Computed values

At the G0W0 from r2SCAN level, Sr2CaSbO6 (space group #14) shows a reduction in band dispersion at E_F by G₀W₀ corrections to r²SCAN of 0.00 %, a G0W0 occupied bandwidth (r2SCAN starting point) of 3.27 eV and a G0W0 quasiparticle weight at the Fermi level (r2SCAN starting point) of 0.393.
According to G0W0 from r2SCAN, Ca5B3N6 (space group #229) has a reduction in band dispersion at E_F by G₀W₀ corrections to r²SCAN of -25 %, a G0W0 occupied bandwidth (r2SCAN starting point) of 1.45 eV and a G0W0 quasiparticle weight at the Fermi level (r2SCAN starting point) of 0.617.
According to G0W0 from r2SCAN, RbSrNb2O6 (space group #123) has a reduction in band dispersion at E_F by G₀W₀ corrections to r²SCAN of 8 %, a G0W0 occupied bandwidth (r2SCAN starting point) of 0.69 eV and a G0W0 quasiparticle weight at the Fermi level (r2SCAN starting point) of 0.629.
According to G0W0 from r2SCAN, TlPb3Se4 (space group #65) has a reduction in band dispersion at E_F by G₀W₀ corrections to r²SCAN of -4 %, a G0W0 occupied bandwidth (r2SCAN starting point) of 5.99 eV and a G0W0 quasiparticle weight at the Fermi level (r2SCAN starting point) of 0.704.
At the G0W0 from r2SCAN level, Ba4OF3 (space group #166) shows a reduction in band dispersion at E_F by G₀W₀ corrections to r²SCAN of 8 %, a G0W0 occupied bandwidth (r2SCAN starting point) of 1.41 eV and a G0W0 quasiparticle weight at the Fermi level (r2SCAN starting point) of 0.638.
According to G0W0 from r2SCAN, In3SbTe2 (space group Immm) has a reduction in band dispersion at E_F by G₀W₀ corrections to r²SCAN of 0.00 %, a G0W0 occupied bandwidth (r2SCAN starting point) of 7.04 eV and a G0W0 quasiparticle weight at the Fermi level (r2SCAN starting point) of 0.746.
According to G0W0 from r2SCAN, Sr2TaNb4O9 (space group #123) has a reduction in band dispersion at E_F by G₀W₀ corrections to r²SCAN of -2 %, a G0W0 occupied bandwidth (r2SCAN starting point) of 9.45 eV and a G0W0 quasiparticle weight at the Fermi level (r2SCAN starting point) of 0.658.
According to G0W0 from r2SCAN, CdO (space group Pm-3m) has a reduction in band dispersion at E_F by G₀W₀ corrections to r²SCAN of -9 %, a G0W0 occupied bandwidth (r2SCAN starting point) of 4.91 eV and a G0W0 quasiparticle weight at the Fermi level (r2SCAN starting point) of 0.611.
At the G0W0 from r2SCAN level, Ba2Bi (space group I4/mmm) shows a reduction in band dispersion at E_F by G₀W₀ corrections to r²SCAN of -2 %, a G0W0 occupied bandwidth (r2SCAN starting point) of 3.31 eV and a G0W0 quasiparticle weight at the Fermi level (r2SCAN starting point) of 0.649.
According to G0W0 from r2SCAN, Ti2NbO6 (space group P-31m) has a reduction in band dispersion at E_F by G₀W₀ corrections to r²SCAN of 13 %, a G0W0 occupied bandwidth (r2SCAN starting point) of 0.40 eV and a G0W0 quasiparticle weight at the Fermi level (r2SCAN starting point) of 0.543.
According to G0W0 from r2SCAN, ScTa2O6 (space group #150) has a reduction in band dispersion at E_F by G₀W₀ corrections to r²SCAN of -2 %, a G0W0 occupied bandwidth (r2SCAN starting point) of 0.47 eV and a G0W0 quasiparticle weight at the Fermi level (r2SCAN starting point) of 0.587.
According to G0W0 from r2SCAN, GaZr4Se8 (space group #166) has a reduction in band dispersion at E_F by G₀W₀ corrections to r²SCAN of -7 %, a G0W0 occupied bandwidth (r2SCAN starting point) of 6.06 eV and a G0W0 quasiparticle weight at the Fermi level (r2SCAN starting point) of 0.653.
At the G0W0 from r2SCAN level, In11S16 (space group #115) shows a reduction in band dispersion at E_F by G₀W₀ corrections to r²SCAN of -6 %, a G0W0 occupied bandwidth (r2SCAN starting point) of 1.29 eV and a G0W0 quasiparticle weight at the Fermi level (r2SCAN starting point) of 0.658.
At the G0W0 from r2SCAN level, KBaTa2O6 (space group #225) shows a reduction in band dispersion at E_F by G₀W₀ corrections to r²SCAN of 5 %, a G0W0 occupied bandwidth (r2SCAN starting point) of 0.72 eV and a G0W0 quasiparticle weight at the Fermi level (r2SCAN starting point) of 0.66.
At the G0W0 from r2SCAN level, Ba3Pb2BiO9 (space group P-1) shows a reduction in band dispersion at E_F by G₀W₀ corrections to r²SCAN of -11 %, a G0W0 occupied bandwidth (r2SCAN starting point) of 9.98 eV and a G0W0 quasiparticle weight at the Fermi level (r2SCAN starting point) of 0.659.
According to G0W0 from r2SCAN, SbTe2 (space group #164) has a reduction in band dispersion at E_F by G₀W₀ corrections to r²SCAN of 1 %, a G0W0 occupied bandwidth (r2SCAN starting point) of 5.46 eV and a G0W0 quasiparticle weight at the Fermi level (r2SCAN starting point) of 0.712.
At the G0W0 from r2SCAN level, Pb2Bi2Te5 (space group #164) shows a reduction in band dispersion at E_F by G₀W₀ corrections to r²SCAN of -7 %, a G0W0 occupied bandwidth (r2SCAN starting point) of 5.86 eV and a G0W0 quasiparticle weight at the Fermi level (r2SCAN starting point) of 0.736.
According to G0W0 from r2SCAN, SbTe2Se6 (space group #12) has a reduction in band dispersion at E_F by G₀W₀ corrections to r²SCAN of -4 %, a G0W0 occupied bandwidth (r2SCAN starting point) of 6.23 eV and a G0W0 quasiparticle weight at the Fermi level (r2SCAN starting point) of 0.668.
At the G0W0 from r2SCAN level, RbNb4O5F (space group #123) shows a reduction in band dispersion at E_F by G₀W₀ corrections to r²SCAN of -2 %, a G0W0 occupied bandwidth (r2SCAN starting point) of 8.85 eV and a G0W0 quasiparticle weight at the Fermi level (r2SCAN starting point) of 0.636.
At the G0W0 from r2SCAN level, KSrNb2O6 (space group #123) shows a reduction in band dispersion at E_F by G₀W₀ corrections to r²SCAN of 9 %, a G0W0 occupied bandwidth (r2SCAN starting point) of 0.65 eV and a G0W0 quasiparticle weight at the Fermi level (r2SCAN starting point) of 0.636.
At the G0W0 from r2SCAN level, lacunar spinel GaTa4Se8 shows a reduction in band dispersion at E_F by G₀W₀ corrections to r²SCAN of -5 %, a G0W0 occupied bandwidth (r2SCAN starting point) of 0.26 eV and a G0W0 quasiparticle weight at the Fermi level (r2SCAN starting point) of 0.614.
According to G0W0 from r2SCAN, Ca4Se3 (space group #166) has a reduction in band dispersion at E_F by G₀W₀ corrections to r²SCAN of -24 %, a G0W0 occupied bandwidth (r2SCAN starting point) of 2.21 eV and a G0W0 quasiparticle weight at the Fermi level (r2SCAN starting point) of 0.618.
At the G0W0 from r2SCAN level, titanium monosulphide (space group #187) shows a reduction in band dispersion at E_F by G₀W₀ corrections to r²SCAN of -4 %, a G0W0 occupied bandwidth (r2SCAN starting point) of 2.28 eV and a G0W0 quasiparticle weight at the Fermi level (r2SCAN starting point) of 0.656.
At the G0W0 from r2SCAN level, PbNb5Se8 (space group C2/m) shows a reduction in band dispersion at E_F by G₀W₀ corrections to r²SCAN of 0.00 %, a G0W0 occupied bandwidth (r2SCAN starting point) of 6.85 eV and a G0W0 quasiparticle weight at the Fermi level (r2SCAN starting point) of 0.676.
At the G0W0 from r2SCAN level, Li2Ca2Ta3O10 (space group #139) shows a reduction in band dispersion at E_F by G₀W₀ corrections to r²SCAN of -3 %, a G0W0 occupied bandwidth (r2SCAN starting point) of 1.14 eV and a G0W0 quasiparticle weight at the Fermi level (r2SCAN starting point) of 0.62.
According to G0W0 from r2SCAN, Bi3Se4 (space group R-3m) has a reduction in band dispersion at E_F by G₀W₀ corrections to r²SCAN of -4 %, a G0W0 occupied bandwidth (r2SCAN starting point) of 6.51 eV and a G0W0 quasiparticle weight at the Fermi level (r2SCAN starting point) of 0.733.
According to G0W0 from r2SCAN, Ba3As4O12 (space group #229) has a reduction in band dispersion at E_F by G₀W₀ corrections to r²SCAN of -8 %, a G0W0 occupied bandwidth (r2SCAN starting point) of 14.62 eV and a G0W0 quasiparticle weight at the Fermi level (r2SCAN starting point) of 0.702.
At the G0W0 from r2SCAN level, hexagonal barium titanium trisulfide (space group #194) shows a reduction in band dispersion at E_F by G₀W₀ corrections to r²SCAN of -30 %, a G0W0 occupied bandwidth (r2SCAN starting point) of 5.35 eV and a G0W0 quasiparticle weight at the Fermi level (r2SCAN starting point) of 0.668.
At the G0W0 from r2SCAN level, BaAl2Ge2 (space group Pnma) shows a reduction in band dispersion at E_F by G₀W₀ corrections to r²SCAN of -8 %, a G0W0 occupied bandwidth (r2SCAN starting point) of 6.40 eV and a G0W0 quasiparticle weight at the Fermi level (r2SCAN starting point) of 0.726.
At the G0W0 from r2SCAN level, Bi5S7 (space group #12) shows a reduction in band dispersion at E_F by G₀W₀ corrections to r²SCAN of -4 %, a G0W0 occupied bandwidth (r2SCAN starting point) of 0.75 eV and a G0W0 quasiparticle weight at the Fermi level (r2SCAN starting point) of 0.708.
At the G0W0 from r2SCAN level, KBa3Bi4O12 (space group #25) shows a reduction in band dispersion at E_F by G₀W₀ corrections to r²SCAN of -7 %, a G0W0 occupied bandwidth (r2SCAN starting point) of 13.69 eV and a G0W0 quasiparticle weight at the Fermi level (r2SCAN starting point) of 0.642.
At the G0W0 from r2SCAN level, GaTa4Te4Se4 (space group #216) shows a reduction in band dispersion at E_F by G₀W₀ corrections to r²SCAN of -7 %, a G0W0 occupied bandwidth (r2SCAN starting point) of 0.19 eV and a G0W0 quasiparticle weight at the Fermi level (r2SCAN starting point) of 0.647.